Within r²SCAN+D4, InGaS3 (C2/m, monoclinic) is found to have a harmonic mean of the directional hole effective masses of 0.317 m0. TiNbO4 (P-421m) was studied in PBEsol (remark: doubtful: it includes the strain energy of another functional's geometry), where its enthalpy of formation equals -2.81 eV/atom. Sn5Ge4C (R3m, rhombohedral) was studied in PBEsol (remark: doubtful), where its electronic density of states near the Fermi level (within about 0.2 eV) equals 0.142 states/eV per atom. Cs2AgScCl6 (P4/mmm) was studied in PBEsol, where its Voigt–Reuss–Hill shear modulus equals 13.01 GPa, its Young's modulus E in the Hill approximation equals 32.91 GPa, its elastic stiffness c11 equals 63.57 GPa, its elastic stiffness c12 equals 18.69 GPa, its elastic stiffness c13 equals 11.07 GPa and its elastic stiffness c33 equals 25.07 GPa. Pb2HfTiO6 (P4mm, tetragonal) (biaxially strained by -1.5% in the (001) plane) was studied in MACE-MPA-0 (machine-learned potential), where its strain-induced change in total energy equals 3.271 meV atom⁻¹ and its mean biaxial stress (tension positive) equals -2.174 GPa. moly disilicide (Fm-3m, cubic) was studied in r²SCAN, where its electronic density of states near the Fermi level (within about 0.2 eV) equals 0.734 states/eV per atom and its ⟨vF⟩ equals 4.696 10⁵ m/s. In4P2AsSb (R3m, rhombohedral) (biaxially strained by +0.8% in the (0001) plane) was studied in LAK, where its atomic volume equals 30.5 Å³ per atom. A 2D sheet of InGaSSe (-1% in-plane biaxial strain) was studied in r²SCAN, where its average electron effective mass equals 0.24 m0. In experiments on unstrained SiC (phase not stated), the electron mass is 0.6 m_e (mean value). 21R-SiC (R3m) (+1.6% biaxial strain in the (0001) plane) was studied in GFN1-xTB (tight binding), where its average electron effective mass equals 0.58 m0. ZrWTe4 (Pc, monoclinic) was studied in PBE, where its enthalpy of formation equals -0.15 eV/atom. HfZr2WF12 (R-3m, rhombohedral) was studied in PBE (remark: doubtful: it includes the strain energy of another functional's geometry), where its enthalpy of formation equals -2.92 eV/atom. Within PBE+SOC, Li2CdPb (Fm-3m, cubic) is found to have an electronic density of states near the Fermi level (within about 0.2 eV) of 0.247 states/eV per atom and a ⟨vF⟩ of 10.99 10⁵ m/s. Ti3VSi4 (Pmmm, orthorhombic) (biaxially strained by +1.5% in the (010) plane) was studied in PBE, where its strain-induced change in total energy equals 4.685 meV atom⁻¹ and its mean biaxial stress (tension positive) equals 3.310 GPa. Ag6NBr3 (Fm-3m, cubic) was studied in PET-OMat-S (machine-learned potential), where its elastic stiffness c11 equals 57.25 GPa, its elastic stiffness c12 equals 29.22 GPa and its elastic stiffness c44 equals -1.35 GPa. Within MACE-MPA-0 (machine-learned potential), a 2D sheet of Hf3VSSe7 is found to have an enthalpy of formation of -1.19 eV/atom. Within PBE, Cr6Fe6B (Fd-3m, cubic) is found to have a magnetic moment per atom of 0.29 Bohr magnetons per atom. NaVS2 (P-3m1, trigonal) was studied in MACE-MPA-0 (machine-learned potential), where its enthalpy of formation equals -1.02 eV/atom. Within PBE, ScInN2 (R-3m) is found to have a calculated bandgap of 1.89 eV. TiGeO4 (Cmmm, orthorhombic) (keeping the ZrGeO4 lattice) was studied in PET-MAD-S 1.6 (machine-learned potential), where its lowest optical-branch frequency at the BZ center (negative for an imaginary mode) equals -149.2 cm-1. Within LDA, Ge8SSe7 (Pm, monoclinic) is found to have a calculated smallest direct gap of 0.359 eV. Al4AsPO3 (P-6m2, hexagonal) was studied in MACE-MPA-0 (machine-learned potential), where its enthalpy of formation equals -1.15 eV/atom. Within PET-OMAD-S (machine-learned potential), SiGe (P63/mmc) is found to have a Voigt–Reuss–Hill shear modulus of 27.41 GPa, a Young's modulus E in the Hill approximation of 73.93 GPa and an energy relative to the R-3m phase of 259.3 meV atom⁻¹. Within PBEsol, NiGeAs (F-43m, cubic) is found to have an atomic volume of 15.8 Å³ per atom. HfPbO4 (P-4m2, tetragonal) was studied in PBE (remark: doubtful), where its static dielectric constant κ equals 59.7. Within PBE, antifluorite dilithium telluride (Fm-3m, cubic) is found to have a lowest optical-branch frequency at the BZ center (negative for an imaginary mode) of 245.6 cm-1. Within r²SCAN, HfSnSi2O8 (P2, monoclinic) (biaxially strained by +1% in the (010) plane) is found to have a calculated bandgap of 4.27 eV. Within PBE, Ca5Ni9As7 (P-6) is found to have an enthalpy of formation of -0.65 eV/atom. Pt2AuAg (P2/m, monoclinic) was studied in PBE, where its atomic volume equals 16.5 Å³ per atom. Cu2PdSn (P21/m) (+1% biaxial strain in the (001) plane) was studied in r²SCAN, where its atomic volume equals 14.9 Å³ per atom. Within LDA, InAuSb2 (P-4m2, tetragonal) is found to have a lowest optical-branch frequency at the BZ center (negative for an imaginary mode) of 32.14 cm-1. Within HSE06, a 2D sheet of moly disulfide (+2% in-plane biaxial strain) is found to have a calculated bandgap of 1.92 eV. Mg3Pb5Se2Te6 (Cm) was studied in PBE0, where its calculated smallest direct gap equals 1.575 eV.